Simulation summary

single oxygen vacancy near the interface between (100)-oriented orthorhombic Hf$_{0.5}$Zr$_{0.5}$O$_2$ and the amorphous SiO$_2$ beneath it, 1.8 Å into the amorphous SiO2 from interface 1, total charge 0, reaction: Si-Si + HF → Si-F + H-Si / HISS (remark: one path at one site in one model; an end point may not be fully relaxed; may include a change elsewhere in the stack; not checked against measurements) / forward activation energy 1.81 eV
amorphous In-Zn oxide (In:Zn = 5:1), O atom (bonded to 3 In at 2.08 to 2.12 Å), defect-free, quenched sample 6 / HSE06 on r2SCAN geometries (remark: such values missed their lab check; a learned potential made the glass) / ¹⁷O NMR quadrupolar coupling parameter C_Q 4.38 MHz
cleavage of the Ta–O bond by H$_3$PO$_4$ in water for the TaO(OH)$_2$-OTaO(OH)$_2$ cluster model of Ta$_2$O$_5$, explicit solvation by 6 extra H2O, etchant conc. 1 M, alternate mechanism to the lowest found, via initial addition of the new ligand to the metal / r2SCAN-D4/SMD//B3LYP-D4 (remark: this method missed its lab check; the metal has fewer neighbors than in many solids, so may react far more easily than its film; the metal may hold too few waters; ωB97M-V's barriers on metals are below measured ones; forms with a further bridge, which can be much lower, were left out) / Gibbs free energy barrier at 25 °C (largest rise from the reactants or any preceding minimum) 66.2 kJ mol⁻¹
heterobilayer with SnSe$_2$ on top of polar CuBiP$_2$Se$_6$, √3×√3/1×1 supercell, twist angle 30°, polar layer strained to match, its polarization pointing away from SnSe$_2$, which is on its Cu-free side / HSE06 on r2SCAN+rVV10 geometries (remark: not checked against measurements) / valence band maximum relative to the vacuum above (at 0.50 of the way from Γ to M in the supercell's folded zone) -6.387 eV / projected weight of the highest-energy valence band state on layer 1 from the bottom 93 % / projected weight of the highest-energy valence band state on layer 2 from the bottom 7 % / CBM relative to the vacuum level above, at M of the folded supercell Brillouin zone -5.036 eV / layer-projected weight of the conduction band minimum (CBM) on layer 1 from the bottom 4 % / layer-projected weight of the conduction band minimum (CBM) on layer 2 from the bottom 96 %
reaction AlH(CH3)2* → Al(CH3)2* + H* on Al-terminated γ-TiAl(110) precovered with 7.3 Br per nm², in-plane cell area 1.37 nm² / RPBE//rev-vdW-DF2 (remark: the layer has a lower arrangement that the search missed; the barrier may be too high, as the path starts above the reactants' lowest state; the saddle has no imaginary mode on a rigid slab; the surface itself rearranges; may include a further rebuilding of the surface; it binds differently on the clean surface) / difference in gas-referenced transition-state energy between the covered and clean surfaces (covered − clean) 1.47 eV
bare InP(110), etch step *InCl + Cl2(g) → *InCl-Cl + Cl (on 1 P), where Cl is shared with In (Cl2 splitting its Cl-Cl bond; once the site has reacted with 1 Cl2), 1.47 nm² cell / r2SCAN+rVV10 (remark: not checked against measurements; a barrierless path may exist; a higher saddle may lie on the way; a lower path may exist; the saddle covers only a later part of the step; the saddle covers only part of the step) / E$_a$,rev 0.06 eV
reaction Ru(dmpd)2* + O* → Ru(CH3C(CH)CHC(CH2)CH3)(dmpd)* + OH* on Ru(10-15) precovered with 5.9 O per nm², 1.69 nm² cell, dmpd: 2,4-dimethylpentadienyl / r2SCAN+rVV10//rev-vdW-DF2 (remark: the same calculation in rev-vdW-DF2 missed its lab check on clean surfaces' barriers; the layer rearranges into a higher form than its reference, and a lower one may exist; the search may have missed a lower arrangement of the layer; it binds differently on the clean surface; the clean surface's cell may differ in width) / difference in gas-referenced transition-state energy between the covered and clean surfaces (covered − clean) 2.98 eV
gas-phase insertion reaction of SiHCl with SiF$_4$ giving SiHClFSiF$_3$ / transition-state theory with Eckart tunneling on CCSD(T)//ωB97X-D3(BJ) (remark: the same calculation in ωB97M-V missed its lab check on rates; may be far slower at low pressure) / log10 of the bimolecular rate constant in cm³/(molecule·s) at 100 °C (high-pressure limit) -21.2 / log10 of the bimolecular rate constant in cm³/(molecule·s) at 200 °C (high-pressure limit) -19.6 / log10 of the bimolecular rate constant in cm³/(molecule·s) at 300 °C (high-pressure limit) -18.5 / log10 of the bimolecular rate constant in cm³/(molecule·s) at 400 °C (high-pressure limit) -17.7
clean Au(111) surface, N atom (in C2H6N; bonded to 2 C, and to 2 Au of the surface) of the adsorbed product of the step SiMe3(NMe2) → SiMe3* + NMe2*, adsorbed at an areal density of 0.86/nm² / RPBE ΔSCF on r2SCAN+rVV10 geometries (remark: its lab check passed, but had no case like this; the real surface's full reconstruction is left out; the product may have lower forms) / N 1s core-level binding energy relative to E$_F$ (calibrated against one experimental peak) 397.45 eV
ordered Mg$_{0.125}$Zn$_{0.875}$Se (F$\bar{4}$3m), zinc-site phosphorus (P$_{Zn}$), ordered alloy, 24g site, 4 Se neighbours at a mean 2.46 Å / r2SCAN with HSE06 band edges (remark: a charge may not be stable) / highest stable defect charge state 3 e
monoclinic HfO2 (P21/c), C on O's site next to Nb on Hf's site, charge +2, spin 1/2, on the O site with 3 Hf at a mean 2.08 Å, about C1 symmetry, nucleus: O with 1 C at 1.40 Å, 1 Nb at 2.19 Å and 2 Hf at 2.23 to 2.24 Å, 1.4 Å from the atom with the most spin / r2SCAN on HSE06 geometries / ¹⁷O C$_Q$ -6.64 MHz / net unpaired spin inside the atomic Voronoi polyhedron 0.077 electrons
a-Al$_2$O$_3$ on bixbyite-type In$_2$O$_3$(001), Al atom (bonded to 3 O at 1.74 to 1.81 Å and 1 Al at 2.69 Å; 1.5 Å from the defect's centre; 0.9 Å into the amorphous Al2O3 from the interface) at an O vacancy (charge 0; 1.9 Å into the amorphous Al2O3 from the interface) in a stack / HSE06 (remark: one small model of the interface) / IAO partial charge on Al in the ground state 0.96 e
single Ca atom on S-deficient freestanding monolayer GaS, one S atom removed from the top surface / rev-vdW-DF2 on r2SCAN+rVV10 geometries (remark: not checked against measurements) / top-to-bottom penetration barrier (E$_b$) from the as-landed adsorbed state 1.92 eV / E$_a$ for penetration of the sheet from below, from the landing site 1.95 eV
molybdenum monocarbide (P$\bar{6}$m2), magnesium diffusion via vacancies, occupying the Mo lattice site, associated with a missing Mo atom / PBEsol on r2SCAN geometries (remark: the same calculation in r2SCAN missed its lab check) / extrinsic diffusion activation energy (fixed vacancy concentration) 2.48 eV
(0001)-oriented α-Al$_2$O$_3$ with its surface hydroxylated to 15.3 bridging OH per nm², Si atom (in C4H10O2Si; bonded to 2 O, and to 2 O of the surface) of the adsorbed product of the step O-H* + O-Si(OEt)3* → (O)2Si(OEt)2* + EtOH (earlier: Si(OEt)4 binds at O-H and loses OEt as EtOH), adsorbed at an areal density of 0.73/nm² / HSE06 ΔSCF on r2SCAN+rVV10 geometries (remark: not checked against measurements; the product may have lower forms) / core-level Si 2p3/2 binding-energy shift (relative to Si bonded to 4 O in gaseous Si(OEt)4) -1.12 eV
MgZn3Se4 (P-43m), interstitial Al, an ordered alloy, in the growth that favours it most, with chemical potentials relative to the elements of -0.07 eV for Al / r2SCAN with HSE06 band edges (remark: a lower state may be missing; not checked against measurements) / E$_f$(q = +2, E$_F$ = E$_{VBM}$) -0.43 eV / E$_f$(q = -1, E$_F$ = E$_{VBM}$) 6.42 eV
gallium monoarsenide, sulfur-hydrogen pair (S$_{As}$–H$_{i}$), total magnetization (μB): 0 for q = +2, 1 for q = +1, metastable minimum for q = +1 / r2SCAN (remark: one charge is never the lowest (negative U); the pair isn't bound at some charges; from an extrapolated curve; such values missed their lab check) / Franck–Condon shift d$_{FC}$ in charge state +1, from the geometry of charge state +2 0.30 eV / Huang–Rhys factor on the q = +1 potential energy surface, starting from the q = +2 structure 17
SiH$_4$ adsorbed on Cl-precovered (8.9 nm⁻²) Si-terminated Mo$_3$Si(110), in-plane cell area 1.35 nm² / rev-vdW-DF2 (remark: this method missed its lab check on clean surfaces; it binds differently on the clean surface) / ΔΔE_ads vs. clean surface (positive = weaker binding) 1.22 eV
non-crystalline SiO$_2$ with 4.1 surface OH per nm², reaction O-H* + O-GeCl3* → (O)2GeCl2* + HCl (later ligand exchange; following O-H* + GeCl4 → O-GeCl3* + HCl; the grafted Ge is bonded to one O of the surface), A = 1.45 nm² per surface cell / RPBE//r2SCAN+rVV10 (remark: r2SCAN+rVV10 missed its lab check on barriers; a higher saddle may lie on the way; one patch of a glass that a learned potential made) / energy barrier 0.99 eV / energy barrier of the reverse surface reaction, from adsorbed products 0.74 eV
amorphous In-Ga-Zn oxide (In:Ga:Zn = 1:3:6), Ga atom (bonded to 4 O; 3.24 Å from the defect) at an O vacancy holding one H (charge -1; as H on metal; the missing O was bonded to 1 Ga and 3 Zn; nearest metals Zn at 1.7 Å, Ga at 1.8 Å, Zn at 2.1 Å, Zn at 2.1 Å and Ga at 3.4 Å) / r2SCAN (remark: not checked against measurements; a learned potential made the glass; it may ionize in a larger cell; metals trap two of the electrons, and in HSE06 such forms are almost never as stable as charge +1; without the cell's charged background, about 0.2 eV higher per unit of positive charge; with the core hole its sign may differ) / Ga 1s BE shift (initial state only) vs. mean Ga BE of the defect-free film -0.03 eV / ΔE$_B$(Ga 1s, initial state) with respect to the same site in the defect-free cell -0.04 eV
an adlayer of atomic F on Al-terminated NiAl(100), 1.0 nm² cell / rev-vdW-DF2 (remark: not checked against measurements) / average formation energy per adsorbed species at 1.0 per square nanometre, relative to F$_2$ in the gas phase -4.85 eV / average formation energy per adsorbed species at 4.0 per square nanometre, relative to F$_2$ in the gas phase -4.79 eV / average formation energy per adsorbed species at 6.0 per square nanometre, relative to F$_2$ in the gas phase -4.76 eV / average formation energy per adsorbed species at 8.0 per square nanometre, relative to F$_2$ in the gas phase -4.73 eV / average formation energy per adsorbed species at 10.0 per square nanometre, relative to F$_2$ in the gas phase -4.72 eV / average formation energy per adsorbed species at 12.1 per square nanometre, relative to F$_2$ in the gas phase -4.68 eV
boron monophosphide (F$\bar{4}$3m), phosphorus on the boron sublattice at the B-core 30° Shockley partial dislocation, Burgers vector 1/6⟨112⟩, line along ⟨110⟩, glide plane (111), core structure: glide set, with its core atoms paired along the line, one defect per 12.8 Å of line / r2SCAN (remark: this method missed its lab check in Si) / segregation energy to the dislocation for charge state 0, sign chosen so that positive means attraction 1.49 eV
zirconium(IV) silicate (I4$_1$/amd), lanthanum-lanthanum pair (La$_{Zr}$–La$_{Zr}$), charge +2, spin 2, about C2 symmetry, nucleus: Zr with 8 O at 2.05 to 2.30 Å, 2.11 Å from the atom with the most spin, mean of 2 alike / r2SCAN on HSE06 geometries (remark: the defect's images may have set the spin's place) / quadrupolar coupling constant of ⁹¹Zr 21.8 MHz / net unpaired spin inside the atomic Voronoi polyhedron -0.015 electrons
gaseous TiCl3(Me-amd)⁻, doublet, anion of: trichloro(N,N'-dimethylacetamidinato)titanium / ωB97X-D3(BJ) / smallest angle subtended at titanium by its chlorine and nitrogen neighbours 87 ° / largest Cl–Ti–N bond angle 157 ° / N-Ti-N bond angle 63 °
reaction Hf(HCl)Cp2(NH)Cl* → HfCp2(NH)Cl* + HCl* on Hf/N-terminated HfN(100) / harmonic transition-state theory on rev-vdW-DF2 (remark: this method missed its lab check on barriers; an adsorbate's ring lies on the surface, and has nearly left its metal; the barrier may be far too high, as the path may not begin at the reactant's lowest pose; a reactant or product has no intact minimum) / base-10 logarithm of the forward reaction rate constant in s⁻¹ at 200 °C -5.7 / base-10 logarithm of the forward reaction rate constant in s⁻¹ at 300 °C -2.3 / base-10 logarithm of the forward reaction rate constant in s⁻¹ at 400 °C 0.1
h-BN (P63/mmc), N on B's site next to interstitial H, at the measured lattice, charge 0, Cs symmetry, atom: the defect's H, with 1 N as neighbours / r2SCAN / Einstein frequency along the stiffest axis (all other atoms fixed) 3492 cm-1 / Einstein wavenumber along the intermediate principal axis (all other atoms fixed) 1204 cm-1 / Einstein wavenumber along the softest principal axis (all other atoms fixed) 873 cm-1
amorphous mixed oxide of indium, gallium and zinc in the atomic proportions 1:4:1, Ga atom (bonded to 4 O; 3.84 Å from the defect) at interstitial H (charge +1; as a hydroxyl; nearest metals Zn at 2.4 Å, In at 2.7 Å, In at 2.8 Å, Zn at 2.9 Å and Ga at 3.2 Å) / HSE06 on r2SCAN geometries (remark: such values missed their lab check; a learned potential made the glass) / ⁷¹Ga NMR quadrupolar coupling parameter C_Q 13.5 MHz
bare Pt(111) surface, ordered monolayer of the alkyne C20H38 (R-C≡CH → RCC* + ½ H2, R = octadecyl), packing density 5 molecules/nm², 1 per supercell / optB88-vdW on rev-vdW-DF2 geometries (remark: not checked against measurements) / per-molecule reaction energy ΔE$_r$ (from the uncoated surface and gaseous reactant, ΔE$_r$ < 0 favorable) -3.17 eV
otherwise H-passivated Ge(001)-2×1 surface, reaction SiH3CH3(g) → SiH3* + CH3* (dissociative adsorption; SiH3 goes to the Sn atom and CH3 to the Ge atom) at neighbouring atoms of two dimers in one row (bare Ge and bare Sn), A = 2.56 nm² per surface cell / RPBE//r2SCAN+rVV10 (remark: r2SCAN+rVV10 missed its lab check on barriers) / E$_a$ (relative to the adsorbed state) 1.47 eV / energy of the transition state above the separated reactants 1.63 eV / reverse reaction barrier 2.31 eV / overall energy barrier (largest rise from any state to a later one) 1.63 eV
VN (P-6m2), Ga migration by the interstitial mechanism / r2SCAN / Q$_{Bader}$(Ga), lowest-energy state 0.57 e / local magnetic moment on Ga in the most stable configuration 0 μ_B / ground-state relaxation volume 18.0 Å^3 / minimum Ga-N distance in the ground state 1.79 Å / minimum Ga-V distance in the ground state 2.23 Å
TiO$_2$ (anatase, (101) surface, no adsorbates), ordered monolayer of the phosphonic acid C11H26NO3P (R-PO(OH)2 → RPO3H* + H*, R = 11-aminoundecyl, H* on a surface anion) / BEEF-vdW on rev-vdW-DF2 geometries (remark: not checked against measurements; a small difference, which magnifies errors; at one density or more, protons moved, so the layer isn't quite the equation's product) / incremental reaction energy per added molecule (3.45 → 5.17 nm⁻², negative if exothermic) -1.2 eV
a-In-Zn-O (cation ratio In:Zn = 1:5), 13 O atoms (those within 4 Å of the defect) at an O vacancy (charge 0; the missing O was bonded to 1 In and 3 Zn; nearest metals Zn at 1.7 Å, Zn at 1.9 Å, Zn at 2.0 Å, In at 2.6 Å and Zn at 3.1 Å) / r2SCAN (remark: not checked against measurements; a learned potential made the glass; it may ionize in a larger cell) / mean initial-state O 1s core-level shift (CLS) in binding energy vs. the same atoms without the defect -0.04 eV